Task: estimate the RPBE result for Cu→Al substitution (Cu in place of Al) at the Σ3 (112)[11̄0] symmetric tilt GB in CsCl-structure RuAl (solute coverage of one atom per 0.87 nm²) (remark: not checked against measurements; a lower, rearranged form isn't counted).
Answer: segregation energy from a substitutional site in bulk RuAl (negative if bound) (most stable site) -0.34 eV